| Compound | System | Functional | Remark | Result |
|---|---|---|---|---|
| ($\bar{1}$11) facet of monoclinic HfO$_2$ hydroxylated to 2.3 terminal and 2.3 bridging OH sites per nm² | band of the torsion of OH bonded to Hf (mixed with the motion of the slab's own bonds; one mode per cell) at the reacting site before the step O-H* + MoOCl4 → O-MoOCl3* + HCl, 1.3 nm² cell | DFT-PBEsol | not checked against measurements; other bonds also changed, which the equation doesn't show; less sure, as it couples to atoms that were held; rough, from few k-points | I$_{IR}$ per cell (in-plane, x + y) 200 km/mol |
| α-cristobalite SiO$_2$(101) surface with 4.9 single silanols/nm² | etch step (*NH)Si(CH3)3 + HF(g) → *NH2 + SiF(CH3)3(g) (HF breaking the last Si-N back bond), 1.63 nm² cell | rev-vdW-DF2//r²SCAN+rVV10 | not checked against measurements | ΣE(isolated products) − ΣE(isolated reactants) -0.65 eV; reaction energy from separated reactants to adsorbed products -1.13 eV; desorption energy of the gas-phase product 0.48 eV |